formula	theory	conduction-band offset (GaAs0.3125P0.5Sb0.1875 minus GaP0.1875As0.8125) [eV]	valence-band offset (GaP0.1875As0.8125 minus GaAs0.3125P0.5Sb0.1875) [eV]	calculated E_g(GaP0.1875As0.8125) [eV]	calculated E_g(GaAs0.3125P0.5Sb0.1875) [eV]
junction between GaP0.1875As0.8125 and GaAs0.3125P0.5Sb0.1875, pseudomorphic on GaP0.1875As0.8125(001)	HSE06 with spin–orbit coupling	0.176	-0.155	1.554	1.575